DFT results

Q: What does PBE0-D3(BJ) give for the gas-phase reaction Al(Me-amd)(C2H5)2 → AlH(Me-amd)(C2H5) + C2H4 (Me-amd: N,N'-dimethylacetamidinate)?
A: The magnitude of the transition state's imaginary frequency is 651 cm-1, the C-H distance in the transition state (breaking bond) is 1.626 Å, the Al-C distance in the transition state (breaking bond) is 2.236 Å and the Al-H distance in the transition state (forming bond) is 1.684 Å.

Q: What does PBE0-D3(BJ) give for the gas-phase reaction SeH(NiPr2) → Se + HNiPr2?
A: The magnitude of the transition state's imaginary frequency is 1477 cm-1, the Se-H distance in the transition state (breaking bond) is 1.567 Å, the Se-N distance in the transition state (breaking bond) is 2.005 Å and the N-H distance in the transition state (forming bond) is 1.445 Å.

Q: What does PBE0-D3(BJ) give for the gas-phase reaction TaF4(OEt) → TaF4(OH) + C2H4?
A: The magnitude of the transition state's imaginary frequency is 1028 cm-1, the C-H distance in the transition state (breaking bond) is 1.227 Å, the O-C distance in the transition state (breaking bond) is 2.226 Å and the O-H distance in the transition state (forming bond) is 1.598 Å.

Q: What does PBE0-D3(BJ) give for the gas-phase reaction Ta(OEt)5 + H2 → TaH(OEt)4 + EtOH?
A: The magnitude of the transition state's imaginary frequency is 1088 cm-1, the H-H distance in the transition state (breaking bond) is 1.021 Å, the Ta-O distance in the transition state (breaking bond) is 2.180 Å, the O-H distance in the transition state (forming bond) is 1.239 Å and the Ta-H distance in the transition state (forming bond) is 2.032 Å.

Q: What does PBE0-D3(BJ) give for the gas-phase reaction HfCp2Cl2 + HF → HfCpFCl2 + CpH?
A: The magnitude of the transition state's imaginary frequency is 766 cm-1, the F-H distance in the transition state (breaking bond) is 1.233 Å, the Hf-C distance in the transition state (breaking bond) is 3.664 Å, the C-H distance in the transition state (forming bond) is 1.323 Å and the Hf-F distance in the transition state (forming bond) is 2.068 Å.

Q: What does PBE0-D3(BJ) give for the gas-phase reaction Y(tBu)3 → YH(tBu)2 + Me2C=CH2?
A: The magnitude of the transition state's imaginary frequency is 463 cm-1, the C-H distance in the transition state (breaking bond) is 1.822 Å, the Y-C distance in the transition state (breaking bond) is 2.472 Å and the Y-H distance in the transition state (forming bond) is 2.025 Å.

Q: What does PBE0-D3(BJ) give for the gas-phase reaction GaI3 + HF → GaFI2 + HI?
A: The magnitude of the transition state's imaginary frequency is 422 cm-1, the F-H distance in the transition state (breaking bond) is 1.466 Å, the Ga-I distance in the transition state (breaking bond) is 2.848 Å, the I-H distance in the transition state (forming bond) is 1.722 Å and the Ga-F distance in the transition state (forming bond) is 1.839 Å.

Q: What does PBE0-D3(BJ) give for the gas-phase reaction MoMe6 + NH3 → MoMe5(NH2) + CH4?
A: The magnitude of the transition state's imaginary frequency is 1381 cm-1, the N-H distance in the transition state (breaking bond) is 1.354 Å, the Mo-C distance in the transition state (breaking bond) is 2.523 Å, the C-H distance in the transition state (forming bond) is 1.340 Å and the Mo-N distance in the transition state (forming bond) is 2.175 Å.

Q: What does PBE0-D3(BJ) give for the gas-phase reaction InH2(CF3) → InH + CHF3?
A: The magnitude of the transition state's imaginary frequency is 1045 cm-1, the In-H distance in the transition state (breaking bond) is 1.698 Å, the In-C distance in the transition state (breaking bond) is 2.661 Å and the C-H distance in the transition state (forming bond) is 1.898 Å.

Task: estimate the PBE0-D3(BJ) result for the gas-phase reaction Pt(MeCp)Me3 + NH3 → Pt(MeCp)Me2(NH2) + CH4.
Answer: magnitude of the transition state's imaginary frequency 1086 cm-1, N-H distance in the transition state (breaking bond) 1.461 Å, Pt-C distance in the transition state (breaking bond) 2.362 Å, C-H distance in the transition state (forming bond) 1.287 Å and Pt-N distance in the transition state (forming bond) 2.128 Å

Task: estimate the PBE0-D3(BJ) result for the gas-phase reaction WO2F2 + SiH4 → WO2HF + SiH3F.
Answer: magnitude of the transition state's imaginary frequency 243 cm-1, Si-H distance in the transition state (breaking bond) 1.719 Å, W-F distance in the transition state (breaking bond) 2.082 Å, W-H distance in the transition state (forming bond) 1.827 Å and F-Si distance in the transition state (forming bond) 1.873 Å

Q: What does PBE0-D3(BJ) give for the gas-phase reaction GeCl3(OMe) → GeHCl3 + HCHO?
A: The magnitude of the transition state's imaginary frequency is 644 cm-1, the C-H distance in the transition state (breaking bond) is 1.487 Å, the Ge-O distance in the transition state (breaking bond) is 2.106 Å and the Ge-H distance in the transition state (forming bond) is 1.663 Å.

Task: estimate the PBE0-D3(BJ) result for the gas-phase reaction SiI3OCH(CH3)2 → CH3CHCH2 + SiI3OH.
Answer: magnitude of the transition state's imaginary frequency 1124 cm-1, C-H distance in the transition state (breaking bond) 1.223 Å, C-O distance in the transition state (breaking bond) 2.263 Å and O-H distance in the transition state (forming bond) 1.519 Å

Q: What does PBE0-D3(BJ) give for the gas-phase reaction Zr(NMe2)4 + NH3 → Zr(NH2)(NMe2)3 + HNMe2?
A: The magnitude of the transition state's imaginary frequency is 1204 cm-1, the N-H distance in the transition state (breaking bond) is 1.270 Å, the Zr-N distance in the transition state (breaking bond) is 2.298 Å, the N-H distance in the transition state (forming bond) is 1.314 Å and the Zr-N distance in the transition state (forming bond) is 2.328 Å.

Task: estimate the PBE0-D3(BJ) result for the gas-phase reaction Ru(iPr-amd)2(CO)2 + NH3 → Ru(NH2)(iPr-amd)(CO)2 + HiPr-amd (iPr-amd: N,N'-diisopropylacetamidinato).
Answer: magnitude of the transition state's imaginary frequency 753 cm-1, N-H distance in the transition state (breaking bond) 1.306 Å, Ru-N distance in the transition state (breaking bond) 3.301 Å, N-H distance in the transition state (forming bond) 1.222 Å and Ru-N distance in the transition state (forming bond) 2.112 Å

Task: estimate the PBE0-D3(BJ) result for the gas-phase reaction OsCp2 + HF → OsCpF + CpH.
Answer: magnitude of the transition state's imaginary frequency 991 cm-1, F-H distance in the transition state (breaking bond) 1.157 Å, Os-C distance in the transition state (breaking bond) 2.920 Å, C-H distance in the transition state (forming bond) 1.384 Å and Os-F distance in the transition state (forming bond) 2.123 Å

Task: estimate the PBE0-D3(BJ) result for the gas-phase reaction CH3N(CH3)CH2CHNCH3 → HN(CH3)2 + CH2CHNCH2.
Answer: magnitude of the transition state's imaginary frequency 1508 cm-1, C-H distance in the transition state (breaking bond) 1.51 Å, C-N distance in the transition state (breaking bond) 1.514 Å and N-H distance in the transition state (forming bond) 1.338 Å

Q: What does PBE0-D3(BJ) give for the gas-phase reaction Co(MeCp)2 + NH3 → Co(MeCp)(NH2) + MeCpH (remark: a ground state's spin is unsure)?
A: The magnitude of the transition state's imaginary frequency is 683 cm-1, the N-H distance in the transition state (breaking bond) is 1.544 Å, the Co-C distance in the transition state (breaking bond) is 3.051 Å, the C-H distance in the transition state (forming bond) is 1.223 Å and the Co-N distance in the transition state (forming bond) is 1.901 Å.

Task: estimate the PBE0-D3(BJ) result for the gas-phase reaction W(NtBu)2(NMe2)2 + HF → W(NtBu)2F(NMe2) + HNMe2.
Answer: magnitude of the transition state's imaginary frequency 328 cm-1, F-H distance in the transition state (breaking bond) 1.134 Å, W-N distance in the transition state (breaking bond) 2.105 Å, N-H distance in the transition state (forming bond) 1.271 Å and W-F distance in the transition state (forming bond) 2.652 Å

Task: estimate the PBE0-D3(BJ) result for the gas-phase reaction Ti(OtBu)4 + H2O → Ti(OH)(OtBu)3 + tBuOH.
Answer: magnitude of the transition state's imaginary frequency 649 cm-1, O-H distance in the transition state (breaking bond) 1.294 Å, Ti-O distance in the transition state (breaking bond) 2.061 Å, O-H distance in the transition state (forming bond) 1.120 Å and Ti-O distance in the transition state (forming bond) 2.115 Å

Q: What does PBE0-D3(BJ) give for the gas-phase reaction AlH2(EtCp) → AlH2(CH3) + cyclo[C(CH2)CHCHCHCH] (remark: a bond opens before this saddle, over an unknown barrier)?
A: The magnitude of the transition state's imaginary frequency is 402 cm-1, the C-C distance in the transition state (breaking bond) is 2.189 Å, the Al-C distance in the transition state (breaking bond) is 2.192 Å and the Al-C distance in the transition state (forming bond) is 2.137 Å.

Task: estimate the PBE0-D3(BJ) result for the gas-phase reaction TiH4 + H2O → TiH3(OH) + H2.
Answer: magnitude of the transition state's imaginary frequency 1011 cm-1, O-H distance in the transition state (breaking bond) 1.149 Å, Ti-H distance in the transition state (breaking bond) 1.830 Å, H-H distance in the transition state (forming bond) 1.142 Å and Ti-O distance in the transition state (forming bond) 2.002 Å

Task: estimate the PBE0-D3(BJ) result for the gas-phase reaction Sc(MeCp)3 → Sc(cyclo[C(CH2)CHCHCHCH])(MeCp) + cyclo[C(CH3)CHCH2CHCH] (remark: a bond opens before this saddle, over an unknown barrier).
Answer: magnitude of the transition state's imaginary frequency 1141 cm-1, C-H distance in the transition state (breaking bond) 1.616 Å, Sc-C distance in the transition state (breaking bond) 2.623 Å and C-H distance in the transition state (forming bond) 1.371 Å

Task: estimate the PBE0-D3(BJ) result for the gas-phase reaction Ru(tBu-amd)2(CO)2 + NH3 → Ru(NH2)(tBu-amd)(CO)2 + HtBu-amd (tBu-amd: N,N'-di-tert-butylacetamidinato).
Answer: magnitude of the transition state's imaginary frequency 802 cm-1, N-H distance in the transition state (breaking bond) 1.247 Å, Ru-N distance in the transition state (breaking bond) 3.206 Å, N-H distance in the transition state (forming bond) 1.268 Å and Ru-N distance in the transition state (forming bond) 2.114 Å